{"compound": "CdScRhPt", "space_group": "F-43m", "method": "DFT (PBEsol)", "min. optical phonon freq. at Γ (imag. as negative) [cm⁻¹]": 124.8}
{"compound": "Ta6C3N", "space_group": "R3", "method": "PET-MAD-S 1.6 (machine-learned potential)", "min. optical phonon freq. at Γ (imag. as negative) [cm⁻¹]": 101.7}
{"compound": "Zn2CdMg4STe6", "space_group": "Cm", "method": "PET-MAD-S 1.6 (machine-learned potential)", "min. optical phonon freq. at Γ (imag. as negative) [cm⁻¹]": 34.88}
{"compound": "Pt16BiP", "space_group": "C2/m", "method": "PET-OMat-S (machine-learned potential)", "min. optical phonon freq. at Γ (imag. as negative) [cm⁻¹]": -187.7}
{"compound": "rhombohedral S", "space_group": "R-3", "system": "at 0.5 GPa", "method": "rev-vdW-DF2", "min. optical phonon freq. at Γ (imag. as negative) [cm⁻¹]": 105.5}
{"compound": "CaAgAuGeS4", "space_group": "C2", "method": "PET-OMAD-S+D3(BJ) (machine-learned potential)", "min. optical phonon freq. at Γ (imag. as negative) [cm⁻¹]": 19.60}
{"compound": "Pt2Zn", "space_group": "Fd-3m", "method": "DFT (PBEsol)", "min. optical phonon freq. at Γ (imag. as negative) [cm⁻¹]": -92.74}
{"compound": "SrCu2NiF8", "space_group": "P2/m", "method": "MACE-MPA-0 (machine-learned potential)", "remark": "not the ground state; doubtful", "min. optical phonon freq. at Γ (imag. as negative) [cm⁻¹]": -183.4}